Simulation summary

When ordered Sn₀.₅Ge₀.₅Se₀.₈₇₅Te₀.₁₂₅ (space group Pm, #6) (+3% [100] uniaxial strain, lateral dimensions fixed) is calculated with rVV10, the nearest-neighbor distance averaged over all atoms is 2.719 Å, the shortest center-to-vertex distance in the Te coordination polyhedron is 2.826 Å and the longest center-to-vertex distance in the Te coordination polyhedron is 3.526 Å.
When MgPb₂S₂Se (space group Imm2, #44) ((001) plane strained biaxially by -4.5%, remaining dimensions unchanged) is calculated with PBEsol, the nearest-neighbor distance averaged over all atoms is 2.689 Å, the shortest center-to-vertex distance in the Mg coordination polyhedron is 2.539 Å and the longest center-to-vertex distance in the Mg coordination polyhedron is 2.807 Å.
We ran rev-vdW-DF2 on CuGeO₂ (space group Cmc2₁, #36) (same cell size and shape as SnGeO₂) and found that its nearest-neighbor distance averaged over all atoms is 1.911 Å and its mean distance d_avg of the 4 nearest atoms from the Cu site is 2.193 Å.
When galena (lead monosulfide) (space group Fm-3m, #225) (+2.4% [001] uniaxial strain, lateral dimensions fixed) is calculated with PBEsol, the nearest-neighbor distance averaged over all atoms is 2.952 Å, the shortest center-to-vertex distance in the Pb coordination polyhedron is 2.952 Å and the longest center-to-vertex distance in the Pb coordination polyhedron is 3.023 Å.
We ran PBE on InTaO4 (space group Cmmm) (on the lattice of InVO4) and found that its nearest-neighbor distance averaged over all atoms is 1.969 Å and its mean distance d_avg of the 6 nearest atoms from the Ta site is 1.967 Å.
When alpha-LiBi (+2.4% [100] uniaxial strain, lateral dimensions fixed) is calculated with PBEsol, the nearest-neighbor distance averaged over all atoms is 3.158 Å, the shortest center-to-vertex distance in the Li coordination polyhedron is 3.158 Å and the longest center-to-vertex distance in the Li coordination polyhedron is 3.410 Å.
When Ga₅AlN₆ (space group Cm, #8) ((001) plane strained biaxially by -3.6%, remaining dimensions unchanged) is calculated with PBEsol, the nearest-neighbor distance averaged over all atoms is 1.881 Å, the shortest center-to-vertex distance in the Al coordination polyhedron is 1.853 Å and the longest center-to-vertex distance in the Al coordination polyhedron is 1.858 Å.
When W₂MoS₃Se₃ (space group Cm, #8) ((001) plane strained biaxially by +1.6%, remaining dimensions unchanged) is calculated with PBE+D3(BJ), the nearest-neighbor distance averaged over all atoms is 2.447 Å, the shortest center-to-vertex distance in the Se coordination polyhedron is 2.534 Å and the longest center-to-vertex distance in the Se coordination polyhedron is 2.538 Å.